Computed values

Formula	System	Functional	Remark	Result
otherwise H-passivated Si(110) surface	reaction Cl* + H* → HCl(g) (recombinative desorption) at two bonded surface atoms (Si-Cl and Si-H), A = 1.25 nm² per surface cell	HSE06-D3(BJ)//r2SCAN+rVV10 with a ωB97M-V cluster correction	r2SCAN+rVV10 missed its lab check on barriers	activation energy barrier (Ea) 2.85 eV; ΔE‡_rev (adsorbed products) 0.04 eV; maximum uphill energy along the full pathway through desorption, from any state to any later one 3.14 eV
amorphous In₃GaZn₂O₈ with an amorphous HfO₂ overlayer	model's 2 O atoms bonded to two Ga and one In in the amorphous In3GaZn2O8 in a stack	PBEsol on HSE06 geometries	atoms' shifts narrowly missed their lab check; one small model of the interface	avg. initial-state O 1s CLS vs. mean BE in the a-In₃GaZn₂O₈ interior 0.18 eV; lowest initial-state O 1s BE shift with respect to the average line position inside the a-In₃GaZn₂O₈ 0.03 eV; maximum initial-state O 1s XPS chemical shift, measured from the mean peak position inside the amorphous In₃GaZn₂O₈ 0.34 eV